- aqueous-phase hydrolysis of the In-As linkage by water in the In(OH)₂(H₂O)-AsH₂ cluster representing InAs, 3 further explicit waters, in pure water, hydrolysis: r2SCAN-D4/SMD//B3LYP-D4 (remark: this method missed its lab check; the change with temperature is unreliable; the metal has fewer neighbors than in many solids, so may react far more easily than its film; the metal may hold too few waters; ωB97M-V's barriers on metals are below measured ones) log10 of the pseudo-first-order Eyring rate constant per bond in s⁻¹ at 80 °C in pure water -0.2, log10 of the pseudo-first-order Eyring rate constant per bond in s⁻¹ at 160 °C in pure water 0.7
- InGaZnO₄ in a low-density amorphous state at 5.24 g/cm³, Zn atom (bonded to 4 O; 2.60 Å from the defect) at interstitial H (charge +1; as a hydroxyl; nearest metals Zn at 2.5 Å, Zn at 2.6 Å, Zn at 2.6 Å, In at 2.7 Å and In at 3.2 Å): r2SCAN meta-GGA (remark: not checked against measurements; a learned potential made the glass; includes a lasting rearrangement of the glass; without the cell's charged background, about 0.2 eV higher per unit of positive charge; with the core hole its sign may differ) initial-state Zn 1s core-level binding energy shift relative to the Zn average in the defect-free film -0.12 eV, ΔE_B(Zn 1s, initial state) with respect to the same site in the defect-free cell 0.23 eV